DFT results

O vacancy in low-density a-InGaZnO4 (density 5.53 g/cm³)
functional: HSE06 (relaxed in HSE06)
remark: a learned potential made the glass; not checked against measurements
sample-to-sample σ of the long-range Em referenced to the deepest site, q = +2: 0.19 eV